Calculated properties

We ran LAK on r2SCAN geometries on an O atom (bonded to 2 Ga and 1 Zn; to 3 Ga and 1 Zn without the defect; 2.10 Å from the defect) at an O vacancy (charge 0; the missing O was bonded to 1 In, 1 Ga and 2 Zn; nearest metals In at 1.9 Å, Zn at 2.0 Å, Zn at 2.2 Å, Ga at 2.3 Å and Zn at 3.6 Å) in amorphous InGaZnO4 of low density (5.53 g/cm³) (remark: such values missed their lab check; a learned potential made the glass) and found that its C_Q(¹⁷O) is 3.60 MHz.